Computed values

* KPdCl2F (P4/mmm): DFT-r2SCAN magnitude of e²qQ/h at the Cl site 39.8 MHz, highest Cl NQR frequency 19.9 MHz, Vzz(F) 18.8 ×10²¹ V/m², EFG asymmetry parameter η at the F site 0.00
* Ca2Au3Ga2 (C2/m): DFT-r2SCAN magnitude of e²qQ/h at the Ga site 8.13 MHz, highest Ga NQR frequency 4.11 MHz
* SrCaCu2Si2 (P-3m1): DFT-r2SCAN magnitude of e²qQ/h at the Ca site 1.17 MHz, highest Ca NQR frequency 0.251 MHz, Vzz(Cu) 2.77 ×10²¹ V/m², EFG asymmetry parameter η at the Cu site 0.00, magnitude of e²qQ/h at the Cu site 14.7 MHz, highest Cu NQR frequency 7.36 MHz
* BaPdCuIn (R3m): DFT-r2SCAN magnitude of e²qQ/h at the Pd site 178 MHz, highest Pd NQR frequency 53.3 MHz, Vzz(Cu) 6.70 ×10²¹ V/m², EFG asymmetry parameter η at the Cu site 0.00, magnitude of e²qQ/h at the Cu site 35.7 MHz, highest Cu NQR frequency 17.8 MHz